Calculated properties

According to MACE-MPA-0 (machine-learned potential), Fe11Si5 in #221 has a bulk modulus of 210 GPa. According to DFT (r2SCAN), AgBC4As4 in #215 has an energy of formation of 1.2 eV/atom. According to hybrid DFT (HSE06), KH2OCl in Pmma has an energy of formation of -1.5 eV/atom. According to DFT (PBEsol), Ti3PbO in #221 has a computed band gap of 0.0 eV. At the HSE12s level, Al2Ge3 in #69 shows a density of states within about 0.2 eV of the Fermi level of 0.372 states/eV per atom. At the r2SCAN+rVV10 level, Sr2AuAl in #160 shows a density of states within about 0.2 eV of the Fermi level of 0.781 states/eV per atom and a mean Fermi velocity of 4.002 10⁵ m/s. According to DFT (PBEsol), Zr4TiS5 in #12 has a density of states within about 0.2 eV of the Fermi level of 0.616 states/eV per atom. According to hybrid DFT (HSE06), MoC2 in P6/mmm (on the lattice of MoB2) has a computed band gap of 0.0 eV.